[r2SCAN] ordered Sn0.25Ge0.5Si0.25O2 [Pm] (remark: doubtful: the cell and its end members may not have kept one structure): mixing enthalpy with respect to P2/m Ge3SiO8 and P2/m Sn3SiO8 = 31.32 meV per atom